Relaxed structures from a DFT study of Cu(hfac)(cod) adsorbed on Al-terminated θ-CuAl2(001) precovered with 3.8 C2H5 per nm²

They can include metastable forms and reference structures, such as a clean host or a free molecule. Learned potentials proposed many of the starting structures, and made any amorphous part.

A slab (Al80C27Cu31F6H48O2), relaxed in rev-vdW-DF2 with the first 60 atoms held:
194
Lattice="13.5152 0 0 0 13.5152 0 0 0 30" pbc="T T F"
Al 2.275 0.068 6
Al 5.474 0.428 6
Al 13.447 2.275 6
Al 3.131 2.635 6
Al 7.681 2.771 6
Al 10.88 3.131 6
Al 5.338 4.978 6
Al 8.537 5.338 6
Al 13.087 5.474 6
Al 2.771 5.834 6
Al 10.744 7.681 6
Al 0.428 8.041 6
Al 4.978 8.177 6
Al 8.177 8.537 6
Al 2.635 10.384 6
Al 5.834 10.744 6
Al 10.384 10.88 6
Al 0.068 11.24 6
Al 8.041 13.087 6
Al 11.24 13.447 6
Cu 0 0 7.218
Cu 9.461 1.352 7.218
Cu 5.406 2.703 7.218
Cu 1.352 4.055 7.218
Cu 10.812 5.406 7.218
Cu 6.758 6.758 7.218
Cu 2.703 8.109 7.218
Cu 12.164 9.461 7.218
Cu 8.109 10.812 7.218
Cu 4.055 12.164 7.218
Al 3.987 0.924 8.435
Al 7.186 1.284 8.435
Al 11.736 1.419 8.435
Al 1.419 1.779 8.435
Al 9.393 3.627 8.435
Al 12.591 3.987 8.435
Al 3.627 4.122 8.435
Al 6.826 4.482 8.435
Al 1.284 6.33 8.435
Al 4.482 6.69 8.435
Al 9.033 6.826 8.435
Al 12.232 7.186 8.435
Al 6.69 9.033 8.435
Al 9.889 9.393 8.435
Al 0.924 9.529 8.435
Al 4.122 9.889 8.435
Al 12.096 11.736 8.435
Al 1.779 12.096 8.435
Al 6.33 12.232 8.435
Al 9.529 12.591 8.435
Cu 0 0 9.653
Cu 9.461 1.352 9.653
Cu 5.406 2.703 9.653
Cu 1.352 4.055 9.653
Cu 10.812 5.406 9.653
Cu 6.758 6.758 9.653
Cu 2.703 8.109 9.653
Cu 12.164 9.461 9.653
Cu 8.109 10.812 9.653
Cu 4.055 12.164 9.653
Al 2.315 0.139 10.737
Al 8.527 5.267 10.699
Al 0.416 7.939 10.723
Al 13.449 2.307 10.848
Al 7.691 2.764 10.793
Al 5.28 4.968 10.809
Al 4.963 8.186 10.794
Al 2.624 10.383 10.82
Al 5.821 10.738 10.828
Al 0.065 11.24 10.79
Al 8.013 13.085 10.783
Al 5.436 0.41 10.876
Al 3.171 2.689 10.877
Al 10.865 3.149 10.851
Al 13.109 5.367 10.898
Al 2.714 5.834 10.89
Al 10.741 7.646 10.857
Al 8.16 8.532 10.865
Al 10.385 10.947 10.887
Al 11.23 13.43 10.919
Cu 0.002 0.044 12.111
Cu 9.468 1.383 12.097
Cu 6.734 6.764 12.116
Cu 2.713 8.116 12.15
Cu 12.112 9.438 12.12
Cu 8.082 10.789 12.147
Cu 4.041 12.131 12.103
Cu 5.394 2.68 12.155
Cu 1.413 4.017 12.221
Cu 10.869 5.364 12.188
Al 7.051 4.421 12.94
Al 12.579 7.111 12.947
Al 7.144 1.166 12.962
Al 1.762 1.623 13.04
Al 11.828 1.656 12.991
Al 4.435 6.472 12.978
Al 8.988 6.624 13.036
Al 6.349 9.056 13.037
Al 9.811 9.225 12.986
Al 0.907 9.549 12.979
Al 1.773 12.133 13.03
Al 12.463 11.625 13.297
Al 6.281 12.116 13.25
Al 9.13 12.733 13.312
Al 9.643 3.524 13.5
Al 3.63 3.847 13.529
Al 12.754 4.24 13.548
Al 3.724 10.023 13.52
Al 4.27 0.649 13.622
Al 1.614 6.229 13.553
C 9.349 8.103 14.759
H 8.674 7.241 15.001
O 5.744 11.968 14.975
H 8.676 8.934 15.064
Cu 5.708 9.866 15.25
O 3.315 10.239 15.295
C 12.36 11.569 15.284
C 9.456 12.984 15.264
H 6.062 2.965 15.412
H 5.915 4.727 15.4
H 11.199 7.139 15.412
C 4.863 13.014 15.428
H 10.514 13.228 15.42
H 8.916 0.401 15.483
C 9.45 3.252 15.491
C 3.997 3.687 15.507
C 1.9 6.523 15.531
H 12.933 10.66 15.518
H 8.563 2.603 15.595
C 12.879 4.206 15.561
H 1.05 8.533 15.558
H 11.208 8.9 15.616
H 11.334 11.359 15.606
H 0.009 2.121 15.74
H 2.951 6.833 15.669
C 10.571 8.004 15.68
H 12.412 0.192 15.763
H 1.341 3.287 15.789
C 5.485 3.802 15.827
H 6.541 6.939 15.787
H 0.483 12.937 15.764
H 3.589 2.745 15.905
H 10.297 2.663 15.883
H 11.857 4.025 15.921
H 8.373 5.096 15.921
H 13.169 5.195 15.944
H 3.445 4.498 16.006
H 9.47 10.912 16.004
C 12.938 12.773 16.023
F 6.771 0.836 16.059
C 0.299 3.123 16.101
H 1.781 5.572 16.072
H 13.426 7.271 16.057
C 0.968 7.58 16.11
C 3.076 11.286 16.101
H 7.899 11.718 16.093
C 3.643 12.517 16.099
C 8.98 11.881 16.2
C 9.241 4.529 16.301
H 10.115 5.197 16.257
C 5.639 0.239 16.52
H 4.29 8.481 16.609
H 5.138 6.374 16.668
C 5.981 7.08 16.73
H 10.273 7.877 16.734
C 5.368 8.459 16.802
H 3.232 13.208 16.834
H 5.686 3.824 16.913
F 0.992 10.415 16.963
F 4.902 1.202 17.128
H 12.88 12.658 17.118
H 0.293 3.079 17.205
H 1.193 7.808 17.165
C 2.2 10.927 17.294
H 9.178 12.13 17.258
H 9.045 4.322 17.368
C 5.892 9.588 17.393
F 6.054 12.911 17.518
H 7.977 9.053 17.602
H 5.194 10.398 17.634
H 7.037 5.577 17.839
H 7.867 7.12 17.843
C 6.872 6.661 17.924
F 2.818 9.963 18.045
H 7.593 10.722 18.012
C 7.223 9.691 18.081
F 1.965 11.974 18.121
C 6.251 6.957 19.261
C 7.08 9.362 19.588
H 5.644 6.154 19.691
C 6.353 8.095 19.958
H 8.088 9.366 20.043
H 6.547 10.203 20.064
H 5.842 8.133 20.925

A slab (Al80C27Cu31F6H48O2), relaxed in rev-vdW-DF2 with the first 60 atoms held:
194
Lattice="13.5152 0 0 0 13.5152 0 0 0 30" pbc="T T F"
Al 2.275 0.068 6
Al 5.474 0.428 6
Al 13.447 2.275 6
Al 3.131 2.635 6
Al 7.681 2.771 6
Al 10.88 3.131 6
Al 5.338 4.978 6
Al 8.537 5.338 6
Al 13.087 5.474 6
Al 2.771 5.834 6
Al 10.744 7.681 6
Al 0.428 8.041 6
Al 4.978 8.177 6
Al 8.177 8.537 6
Al 2.635 10.384 6
Al 5.834 10.744 6
Al 10.384 10.88 6
Al 0.068 11.24 6
Al 8.041 13.087 6
Al 11.24 13.447 6
Cu 0 0 7.218
Cu 9.461 1.352 7.218
Cu 5.406 2.703 7.218
Cu 1.352 4.055 7.218
Cu 10.812 5.406 7.218
Cu 6.758 6.758 7.218
Cu 2.703 8.109 7.218
Cu 12.164 9.461 7.218
Cu 8.109 10.812 7.218
Cu 4.055 12.164 7.218
Al 3.987 0.924 8.435
Al 7.186 1.284 8.435
Al 11.736 1.419 8.435
Al 1.419 1.779 8.435
Al 9.393 3.627 8.435
Al 12.591 3.987 8.435
Al 3.627 4.122 8.435
Al 6.826 4.482 8.435
Al 1.284 6.33 8.435
Al 4.482 6.69 8.435
Al 9.033 6.826 8.435
Al 12.232 7.186 8.435
Al 6.69 9.033 8.435
Al 9.889 9.393 8.435
Al 0.924 9.529 8.435
Al 4.122 9.889 8.435
Al 12.096 11.736 8.435
Al 1.779 12.096 8.435
Al 6.33 12.232 8.435
Al 9.529 12.591 8.435
Cu 0 0 9.653
Cu 9.461 1.352 9.653
Cu 5.406 2.703 9.653
Cu 1.352 4.055 9.653
Cu 10.812 5.406 9.653
Cu 6.758 6.758 9.653
Cu 2.703 8.109 9.653
Cu 12.164 9.461 9.653
Cu 8.109 10.812 9.653
Cu 4.055 12.164 9.653
Al 2.311 0.142 10.739
Al 8.515 5.262 10.712
Al 0.422 7.944 10.714
Al 13.429 2.308 10.812
Al 7.685 2.757 10.798
Al 5.285 4.97 10.826
Al 4.972 8.184 10.824
Al 2.608 10.387 10.805
Al 5.83 10.734 10.841
Al 0.057 11.247 10.784
Al 8.027 13.084 10.809
Al 5.442 0.411 10.874
Al 3.152 2.691 10.886
Al 10.845 3.149 10.86
Al 13.097 5.372 10.881
Al 2.71 5.835 10.896
Al 10.731 7.66 10.852
Al 8.148 8.543 10.873
Al 10.388 10.948 10.871
Al 11.229 13.431 10.918
Cu 13.507 0.038 12.092
Cu 9.469 1.363 12.126
Cu 6.736 6.751 12.132
Cu 2.706 8.11 12.122
Cu 12.12 9.453 12.123
Cu 4.035 12.124 12.081
Cu 5.357 2.687 12.172
Cu 1.363 4.045 12.215
Cu 10.861 5.371 12.18
Cu 8.095 10.818 12.164
Al 12.595 7.111 12.909
Al 7.114 1.199 12.978
Al 1.668 1.648 13.028
Al 11.85 1.683 12.986
Al 7.05 4.397 12.977
Al 4.431 6.476 13.007
Al 9 6.652 13.026
Al 9.825 9.249 12.992
Al 0.926 9.573 12.966
Al 1.786 12.155 13.049
Al 6.447 9.05 13.082
Al 12.507 11.619 13.312
Al 6.242 12.134 13.263
Al 3.84 9.971 13.389
Al 9.024 12.776 13.427
Al 9.649 3.531 13.514
Al 3.553 3.853 13.489
Al 4.161 0.648 13.567
Al 12.73 4.258 13.576
Al 1.675 6.252 13.63
C 9.454 8.091 14.761
H 8.835 7.189 15.015
O 5.696 12.041 14.991
H 8.759 8.88 15.122
O 3.447 10.156 15.161
H 11.36 7.172 15.335
H 2.224 7.981 15.282
Cu 5.782 9.927 15.289
C 12.239 11.795 15.274
H 12.104 0.455 15.441
C 9.164 12.909 15.421
C 4.723 13.024 15.393
C 9.549 3.2 15.501
C 3.598 3.603 15.473
C 1.704 7.034 15.508
H 11.326 8.933 15.547
H 11.197 11.569 15.519
H 8.847 2.353 15.597
C 12.851 4.445 15.581
C 10.718 8.019 15.631
H 8.422 0.167 15.671
H 3.384 2.56 15.745
H 5.156 5.095 15.733
H 0.649 7.324 15.677
H 12.828 10.968 15.693
H 0.217 13.343 15.697
H 10.136 13.347 15.684
H 5.762 3.435 15.758
H 13.492 5.307 15.811
H 0.808 2.844 15.9
H 10.516 2.836 15.883
H 2.76 4.193 15.87
H 11.844 4.713 15.943
H 6.914 7.039 15.89
C 3.005 11.181 15.905
C 12.667 13.127 15.88
F 6.399 1.143 15.984
H 8.06 4.724 15.982
H 9.528 10.812 16.001
C 3.494 12.446 15.984
C 4.92 4.072 16.072
H 7.831 11.32 16.073
H 12.654 2.365 16.237
C 8.865 11.66 16.242
C 13.364 3.201 16.312
C 9.048 4.378 16.333
H 9.736 5.24 16.28
F 1.034 9.909 16.381
C 5.396 0.354 16.475
H 4.589 8.229 16.477
H 3.347 6.204 16.697
H 10.464 7.878 16.694
H 2.954 13.11 16.661
C 2.283 6.463 16.801
C 5.601 8.461 16.834
C 6.507 7.257 16.895
C 1.975 10.726 16.924
H 12.504 13.163 16.971
F 4.531 1.18 17.116
H 1.758 5.556 17.138
H 5.851 6.4 17.119
H 4.912 4.08 17.177
H 8.975 11.853 17.323
H 0.013 3.393 17.387
H 8.94 4.117 17.401
F 5.979 13.108 17.449
C 5.74 9.683 17.461
H 4.832 10.289 17.547
F 1.333 11.742 17.54
H 2.206 7.202 17.617
H 8.203 6.324 17.806
H 8.335 8.07 17.786
F 2.572 9.984 17.908
C 7.627 7.249 17.951
H 7.842 9.837 18.004
H 6.872 11.257 18.329
C 6.856 10.161 18.351
C 7.071 7.236 19.354
H 6.965 6.235 19.787
C 6.633 9.73 19.811
C 6.648 8.259 20.108
H 5.668 10.144 20.157
H 7.395 10.229 20.44
H 6.259 8.004 21.1

A slab (Al80C27Cu31F6H48O2), relaxed in rev-vdW-DF2 with the first 60 atoms held:
194
Lattice="13.5152 0 0 0 13.5152 0 0 0 30" pbc="T T F"
Al 2.275 0.068 6
Al 5.474 0.428 6
Al 13.447 2.275 6
Al 3.131 2.635 6
Al 7.681 2.771 6
Al 10.88 3.131 6
Al 5.338 4.978 6
Al 8.537 5.338 6
Al 13.087 5.474 6
Al 2.771 5.834 6
Al 10.744 7.681 6
Al 0.428 8.041 6
Al 4.978 8.177 6
Al 8.177 8.537 6
Al 2.635 10.384 6
Al 5.834 10.744 6
Al 10.384 10.88 6
Al 0.068 11.24 6
Al 8.041 13.087 6
Al 11.24 13.447 6
Cu 0 0 7.218
Cu 9.461 1.352 7.218
Cu 5.406 2.703 7.218
Cu 1.352 4.055 7.218
Cu 10.812 5.406 7.218
Cu 6.758 6.758 7.218
Cu 2.703 8.109 7.218
Cu 12.164 9.461 7.218
Cu 8.109 10.812 7.218
Cu 4.055 12.164 7.218
Al 3.987 0.924 8.435
Al 7.186 1.284 8.435
Al 11.736 1.419 8.435
Al 1.419 1.779 8.435
Al 9.393 3.627 8.435
Al 12.591 3.987 8.435
Al 3.627 4.122 8.435
Al 6.826 4.482 8.435
Al 1.284 6.33 8.435
Al 4.482 6.69 8.435
Al 9.033 6.826 8.435
Al 12.232 7.186 8.435
Al 6.69 9.033 8.435
Al 9.889 9.393 8.435
Al 0.924 9.529 8.435
Al 4.122 9.889 8.435
Al 12.096 11.736 8.435
Al 1.779 12.096 8.435
Al 6.33 12.232 8.435
Al 9.529 12.591 8.435
Cu 0 0 9.653
Cu 9.461 1.352 9.653
Cu 5.406 2.703 9.653
Cu 1.352 4.055 9.653
Cu 10.812 5.406 9.653
Cu 6.758 6.758 9.653
Cu 2.703 8.109 9.653
Cu 12.164 9.461 9.653
Cu 8.109 10.812 9.653
Cu 4.055 12.164 9.653
Al 5.519 0.398 10.717
Al 13.384 2.29 10.756
Al 7.728 2.798 10.811
Al 8.541 5.346 10.8
Al 13.08 5.482 10.838
Al 0.398 8.025 10.8
Al 4.993 8.189 10.831
Al 2.636 10.411 10.83
Al 0.092 11.244 10.806
Al 8.026 13.058 10.758
Al 11.222 13.435 10.836
Al 2.28 0.09 10.877
Al 3.143 2.61 10.912
Al 10.819 3.133 10.866
Al 5.322 4.996 10.88
Al 2.799 5.815 10.91
Al 10.748 7.672 10.868
Al 8.17 8.551 10.861
Al 5.861 10.759 10.88
Al 10.343 10.804 10.903
Cu 5.49 2.69 12.048
Cu 13.475 0.022 12.131
Cu 9.486 1.374 12.14
Cu 10.78 5.386 12.143
Cu 6.738 6.782 12.136
Cu 2.683 8.116 12.088
Cu 4.07 12.174 12.14
Cu 1.409 4.008 12.213
Cu 12.107 9.399 12.169
Cu 8.073 10.762 12.208
Al 7.163 1.023 12.924
Al 12.465 3.774 12.982
Al 7.031 4.458 13.002
Al 1.089 6.409 13.007
Al 9.092 7.021 13.012
Al 4.282 9.816 12.978
Al 12.031 11.72 12.986
Al 9.507 12.58 13.022
Al 0.921 9.61 13.052
Al 4.334 0.84 13.171
Al 1.778 12.137 13.242
Al 3.755 3.916 13.324
Al 4.474 6.808 13.298
Al 0.898 1.875 13.386
Al 9.555 3.549 13.52
Al 12.025 7.196 13.471
Al 6.892 8.907 13.507
Al 6.231 11.973 13.529
Al 11.583 1.091 13.573
Al 9.929 9.589 13.692
O 3.729 1.445 14.747
O 1.016 1.782 15.196
C 3.845 2.811 15.194
C 4.065 6.769 15.288
Cu 2.271 13.463 15.29
F 6.221 2.431 15.448
H 2.368 8.14 15.398
H 12.443 12.153 15.427
C 11.408 0.578 15.526
C 9.614 3.33 15.524
H 3.44 5.876 15.462
C 11.835 6.99 15.463
C 7.002 8.765 15.512
H 11.583 9.996 15.501
H 10.401 11.282 15.535
C 6.143 12.103 15.539
H 11.662 5.911 15.612
C 10.494 10.184 15.571
H 10.36 0.258 15.677
H 9.149 2.344 15.704
H 7.088 6.592 15.705
H 3.923 8.913 15.745
H 5.335 12.836 15.714
H 7.72 0.084 15.799
H 10.658 3.244 15.85
H 5.012 6.578 15.814
H 8.66 7.382 15.8
H 10.912 7.491 15.786
C 3.347 7.981 15.879
H 5.967 8.891 15.871
H 7.55 9.649 15.868
C 1.459 2.793 15.995
C 2.715 3.27 16.021
H 7.873 4.564 16.022
H 5.817 11.157 16
H 8.279 11.927 16.004
H 11.516 1.501 16.114
C 5.098 2.893 16.059
H 0.42 6.888 16.06
C 7.6 7.489 16.083
H 13.251 8.523 16.136
H 3.382 11.37 16.055
C 12.366 13.048 16.077
F 12.901 3.941 16.162
H 0.605 11.012 16.157
C 7.432 12.607 16.191
H 13.383 13.455 16.165
C 8.911 4.402 16.35
H 9.433 5.367 16.281
C 13.022 7.457 16.304
F 5.355 4.165 16.459
C 2.562 11.831 16.621
H 2.927 4.085 16.714
H 1.794 9.874 16.746
C 0.395 3.366 16.891
C 1.406 10.892 16.905
H 3.169 7.86 16.963
C 10.015 9.726 16.954
H 10.066 8.639 17.098
H 12.053 12.677 17.069
F 4.981 2.145 17.204
H 7.559 7.451 17.187
H 8.981 10.033 17.162
H 3.922 13.36 17.151
H 7.336 12.713 17.286
C 2.889 13.009 17.27
H 8.873 4.128 17.419
H 12.841 7.327 17.386
F 13.317 2.411 17.658
F 0.864 4.32 17.727
H 10.645 10.184 17.737
H 1.04 0.074 18.239
H 2.332 1.265 18.314
C 0.791 10.947 18.32
C 2.123 0.184 18.363
H 0.057 10.126 18.379
H 0.216 11.871 18.458
C 1.812 10.77 19.411
H 1.977 9.737 19.737
C 2.581 13.202 19.753
H 3.617 0.032 19.914
C 2.55 11.718 20.004
H 1.983 0.209 20.523
H 3.24 11.385 20.787

A slab (Al80C27Cu31F6H48O2), relaxed in rev-vdW-DF2 with the first 60 atoms held:
194
Lattice="13.5152 0 0 0 13.5152 0 0 0 30" pbc="T T F"
Al 2.275 0.068 6
Al 5.474 0.428 6
Al 13.447 2.275 6
Al 3.131 2.635 6
Al 7.681 2.771 6
Al 10.88 3.131 6
Al 5.338 4.978 6
Al 8.537 5.338 6
Al 13.087 5.474 6
Al 2.771 5.834 6
Al 10.744 7.681 6
Al 0.428 8.041 6
Al 4.978 8.177 6
Al 8.177 8.537 6
Al 2.635 10.384 6
Al 5.834 10.744 6
Al 10.384 10.88 6
Al 0.068 11.24 6
Al 8.041 13.087 6
Al 11.24 13.447 6
Cu 0 0 7.218
Cu 9.461 1.352 7.218
Cu 5.406 2.703 7.218
Cu 1.352 4.055 7.218
Cu 10.812 5.406 7.218
Cu 6.758 6.758 7.218
Cu 2.703 8.109 7.218
Cu 12.164 9.461 7.218
Cu 8.109 10.812 7.218
Cu 4.055 12.164 7.218
Al 3.987 0.924 8.435
Al 7.186 1.284 8.435
Al 11.736 1.419 8.435
Al 1.419 1.779 8.435
Al 9.393 3.627 8.435
Al 12.591 3.987 8.435
Al 3.627 4.122 8.435
Al 6.826 4.482 8.435
Al 1.284 6.33 8.435
Al 4.482 6.69 8.435
Al 9.033 6.826 8.435
Al 12.232 7.186 8.435
Al 6.69 9.033 8.435
Al 9.889 9.393 8.435
Al 0.924 9.529 8.435
Al 4.122 9.889 8.435
Al 12.096 11.736 8.435
Al 1.779 12.096 8.435
Al 6.33 12.232 8.435
Al 9.529 12.591 8.435
Cu 0 0 9.653
Cu 9.461 1.352 9.653
Cu 5.406 2.703 9.653
Cu 1.352 4.055 9.653
Cu 10.812 5.406 9.653
Cu 6.758 6.758 9.653
Cu 2.703 8.109 9.653
Cu 12.164 9.461 9.653
Cu 8.109 10.812 9.653
Cu 4.055 12.164 9.653
Al 5.518 0.398 10.715
Al 10.653 7.72 10.737
Al 13.416 2.269 10.79
Al 7.709 2.805 10.834
Al 10.821 3.126 10.82
Al 2.861 5.804 10.76
Al 0.436 8.03 10.838
Al 2.665 10.401 10.82
Al 0.118 11.26 10.769
Al 8.023 13.061 10.765
Al 2.284 0.084 10.866
Al 3.137 2.638 10.903
Al 5.348 4.999 10.889
Al 8.545 5.348 10.852
Al 13.096 5.438 10.856
Al 4.99 8.158 10.859
Al 8.112 8.565 10.894
Al 5.866 10.748 10.865
Al 10.376 10.851 10.874
Al 11.248 13.469 10.858
Cu 9.457 1.363 12.13
Cu 5.425 2.717 12.08
Cu 10.806 5.374 12.144
Cu 2.698 8.104 12.128
Cu 12.171 9.444 12.121
Cu 4.093 12.157 12.135
Cu 13.504 0.093 12.167
Cu 1.343 3.935 12.183
Cu 6.752 6.79 12.176
Cu 8.103 10.77 12.198
Al 7.106 1.032 12.911
Al 12.437 3.62 12.941
Al 6.969 4.461 13.045
Al 1.352 6.237 12.976
Al 9.178 7.06 13.011
Al 12.305 7.154 12.956
Al 1.01 9.793 12.981
Al 4.345 9.801 12.982
Al 12.094 11.743 12.986
Al 9.539 12.578 13.01
Al 4.112 0.896 13.063
Al 3.647 4.087 13.294
Al 1.802 12.293 13.309
Al 4.489 6.808 13.42
Al 9.535 3.542 13.463
Al 6.264 11.965 13.505
Al 11.548 1.051 13.617
Al 1.225 1.768 13.567
Al 6.971 8.913 13.568
Al 10.051 9.642 13.582
O 3.092 1.622 14.503
C 0.048 6.798 14.694
H 1.092 6.52 14.997
H 0.02 7.86 14.999
C 3.456 2.96 15.107
O 0.533 2.158 15.2
F 5.703 2.072 15.337
H 12.745 4.871 15.3
C 4.23 6.852 15.437
Cu 2.66 13.24 15.392
C 9.593 3.335 15.468
H 11.585 6.188 15.453
H 2.488 8.166 15.544
C 10.345 10.075 15.544
H 12.414 12.096 15.482
C 6.167 12.158 15.508
C 11.385 0.521 15.567
C 12.65 5.933 15.571
C 7.081 8.844 15.582
H 5.356 12.902 15.62
H 7.774 0.112 15.742
H 10.356 0.152 15.734
H 9.141 2.345 15.665
H 3.674 5.929 15.676
H 12.505 9.699 15.654
H 10.385 11.171 15.66
H 10.644 3.26 15.774
H 5.213 6.731 15.921
H 7.363 6.701 15.875
H 6.032 8.876 15.917
H 4.013 8.992 15.855
H 7.522 9.793 15.92
C 4.713 2.769 15.956
H 7.834 4.522 16.009
H 8.86 7.632 15.967
C 3.475 8.043 16.02
H 5.816 11.234 15.993
H 11.47 1.448 16.15
C 1.136 2.929 16.106
C 2.405 3.393 16.062
H 9.446 9.752 16.087
H 3.577 11.129 16.145
H 8.263 11.963 16.119
C 12.399 13.027 16.087
H 13.419 13.442 16.053
H 9.37 5.391 16.163
C 7.786 7.654 16.222
H 11.497 8.343 16.209
C 11.576 9.441 16.192
C 7.43 12.68 16.194
F 5.229 3.97 16.32
C 8.894 4.408 16.293
H 1.647 9.9 16.446
H 0.662 11.344 16.485
H 12.905 6.033 16.638
C 2.797 11.659 16.707
H 2.738 4.03 16.882
C 1.53 10.866 16.958
F 4.485 2.084 17.123
F 12.519 3.41 17.114
H 3.311 7.947 17.109
H 12.189 12.715 17.126
H 11.706 9.771 17.238
H 7.715 7.663 17.324
H 7.271 12.879 17.269
C 0.311 3.148 17.362
H 8.917 4.176 17.373
C 3.213 12.773 17.417
H 4.274 13.044 17.353
F 0.314 2.027 18.141
F 0.785 4.163 18.13
H 1.378 13.253 18.431
H 0.505 9.744 18.485
C 1.182 10.613 18.453
H 2.635 0.959 18.588
C 2.459 13.389 18.554
H 0.601 11.46 18.844
C 2.37 10.354 19.336
H 2.656 9.306 19.475
C 2.953 12.785 19.898
C 3.108 11.285 19.955
H 3.933 13.232 20.129
H 3.936 10.933 20.578
H 2.277 13.131 20.703

A slab (Al80C27Cu31F6H48O2), relaxed in rev-vdW-DF2 with the first 60 atoms held:
194
Lattice="13.5152 0 0 0 13.5152 0 0 0 30" pbc="T T F"
Al 2.275 0.068 6
Al 5.474 0.428 6
Al 13.447 2.275 6
Al 3.131 2.635 6
Al 7.681 2.771 6
Al 10.88 3.131 6
Al 5.338 4.978 6
Al 8.537 5.338 6
Al 13.087 5.474 6
Al 2.771 5.834 6
Al 10.744 7.681 6
Al 0.428 8.041 6
Al 4.978 8.177 6
Al 8.177 8.537 6
Al 2.635 10.384 6
Al 5.834 10.744 6
Al 10.384 10.88 6
Al 0.068 11.24 6
Al 8.041 13.087 6
Al 11.24 13.447 6
Cu 0 0 7.218
Cu 9.461 1.352 7.218
Cu 5.406 2.703 7.218
Cu 1.352 4.055 7.218
Cu 10.812 5.406 7.218
Cu 6.758 6.758 7.218
Cu 2.703 8.109 7.218
Cu 12.164 9.461 7.218
Cu 8.109 10.812 7.218
Cu 4.055 12.164 7.218
Al 3.987 0.924 8.435
Al 7.186 1.284 8.435
Al 11.736 1.419 8.435
Al 1.419 1.779 8.435
Al 9.393 3.627 8.435
Al 12.591 3.987 8.435
Al 3.627 4.122 8.435
Al 6.826 4.482 8.435
Al 1.284 6.33 8.435
Al 4.482 6.69 8.435
Al 9.033 6.826 8.435
Al 12.232 7.186 8.435
Al 6.69 9.033 8.435
Al 9.889 9.393 8.435
Al 0.924 9.529 8.435
Al 4.122 9.889 8.435
Al 12.096 11.736 8.435
Al 1.779 12.096 8.435
Al 6.33 12.232 8.435
Al 9.529 12.591 8.435
Cu 0 0 9.653
Cu 9.461 1.352 9.653
Cu 5.406 2.703 9.653
Cu 1.352 4.055 9.653
Cu 10.812 5.406 9.653
Cu 6.758 6.758 9.653
Cu 2.703 8.109 9.653
Cu 12.164 9.461 9.653
Cu 8.109 10.812 9.653
Cu 4.055 12.164 9.653
Al 2.305 0.099 10.809
Al 13.45 2.288 10.832
Al 7.691 2.83 10.784
Al 10.909 3.132 10.806
Al 5.295 4.97 10.783
Al 2.772 5.817 10.796
Al 10.703 7.683 10.766
Al 4.949 8.172 10.845
Al 8.166 8.526 10.836
Al 5.808 10.697 10.761
Al 10.379 10.885 10.832
Al 0.104 11.208 10.81
Al 11.222 13.433 10.823
Al 5.446 0.42 10.873
Al 3.139 2.665 10.877
Al 8.548 5.404 10.908
Al 13.072 5.443 10.889
Al 0.429 8.049 10.873
Al 2.659 10.358 10.873
Al 8.052 13.071 10.863
Cu 9.466 1.326 12.123
Cu 6.749 6.773 12.146
Cu 12.171 9.474 12.114
Cu 8.154 10.801 12.138
Cu 4.034 12.148 12.13
Cu 13.512 13.51 12.115
Cu 5.342 2.674 12.161
Cu 1.345 4.036 12.157
Cu 10.793 5.389 12.16
Cu 2.692 8.142 12.174
Al 7.167 1.226 13.019
Al 11.796 1.599 13.018
Al 1.605 1.675 13.022
Al 4.4 6.47 12.991
Al 6.482 9.116 13
Al 9.838 9.152 13.027
Al 11.909 11.793 13.014
Al 1.69 11.917 13.004
Al 6.329 12.191 13.034
Al 9.317 3.606 13.066
Al 6.798 4.454 13.052
Al 1.24 6.334 13.055
Al 12.206 7.19 13.052
Al 4.202 0.782 13.534
Al 3.517 3.864 13.511
Al 12.659 4.19 13.506
Al 8.927 6.596 13.529
Al 0.796 9.318 13.518
Al 3.861 9.99 13.508
Al 9.332 12.671 13.492
C 4.416 0.454 15.517
C 3.563 3.935 15.524
C 12.723 4.327 15.517
C 8.63 6.343 15.508
C 0.43 9.173 15.501
C 3.905 9.912 15.523
C 9.144 12.79 15.497
H 5.072 8.055 15.624
H 13.147 8.42 15.642
H 5.256 5.312 15.748
H 7.851 5.577 15.665
H 12.591 10.884 15.721
H 5.142 13.148 15.654
H 5.714 3.595 15.794
H 11.677 4.509 15.832
H 2.805 4.689 15.811
H 13.302 5.219 15.814
H 7.336 8.083 15.812
H 4.723 10.597 15.816
H 2.637 12.718 15.772
H 10.039 13.343 15.839
H 8.272 13.412 15.763
H 0.795 2.87 15.912
H 9.56 5.918 15.925
H 3.333 7.821 15.879
H 9.918 10.784 15.924
H 8.148 10.879 15.898
H 4.877 1.345 15.976
H 12.674 2.188 16.006
H 3.22 2.982 15.954
H 1.324 8.759 15.999
H 2.986 10.33 15.961
H 0.782 11.288 15.973
H 2.358 0.914 16.139
C 4.931 4.314 16.096
H 9.048 8.396 16.144
C 4.173 8.51 16.078
C 0.025 10.504 16.143
C 3.1 0.101 16.218
C 13.276 3.087 16.226
C 8.255 7.637 16.232
C 9.06 11.428 16.189
H 11.558 6.538 16.832
H 4.932 4.343 17.198
H 4.34 8.515 17.169
H 11.537 8.867 17.161
H 13.41 10.419 17.235
H 13.298 3.216 17.322
H 8.069 7.477 17.31
H 9.052 11.518 17.289
H 3.241 13.403 17.291
C 11.266 6.872 17.835
H 10.376 4.944 18.043
C 11.261 8.257 18.031
F 2.395 3.842 18.562
Cu 13.027 7.469 18.579
C 10.552 5.828 18.677
O 0.768 5.962 18.713
H 9.614 9.414 18.741
F 2.77 10.728 18.695
H 9.553 6.198 18.949
O 0.807 8.848 19.062
C 10.588 9.05 19.123
C 1.941 6.117 19.158
H 11.191 9.957 19.303
C 2.614 7.312 19.45
C 2.005 8.572 19.361
C 2.661 4.789 19.48
H 12.098 4.642 19.608
F 4.008 4.922 19.564
C 2.846 9.823 19.697
H 3.649 7.257 19.773
C 11.314 5.344 19.933
F 4.157 9.546 19.898
H 9.54 7.593 20.362
C 10.353 8.323 20.466
H 10.623 4.75 20.559
F 2.225 4.328 20.684
C 11.986 6.397 20.777
F 2.376 10.414 20.822
C 11.589 7.662 21.008
H 10 9.071 21.192
H 12.904 6.066 21.273
H 12.233 8.286 21.637
